oxygen vacancy with added NH near the interface of orthorhombic HfO2(100) on amorphous SiO2, in o-HfO2, 0.7 Å away from interface 1 by HSE06 (remark: one site in one model; a metastable level; this method missed its lab check) => (+1/0) charge transition level above the VBM of orthorhombic HfO2 2.00 eV
interstitial H near the interface of orthorhombic HfO2(100) on amorphous Al2O3, 6.3 Å into the orthorhombic HfO2 from interface 2, bonded to 1 O at charge +1, bonded to 2 Hf at charge -1 by HSE06 (remark: one site in one model; a metastable level; the H stays a proton, with its electrons on the stack's own atoms; its depth differs with its charge; this method missed its lab check) => (+1/0) charge transition level above the VBM of orthorhombic HfO2 5.69 eV, (+1/0) thermodynamic charge transition level referenced to the conduction-band minimum of orthorhombic HfO2, positive downward 0.34 eV, defect level (+1/0) above EV of a-Al2O3 5.13 eV, thermodynamic transition level (+1/0), energy below the conduction band minimum of amorphous Al2O3 0.31 eV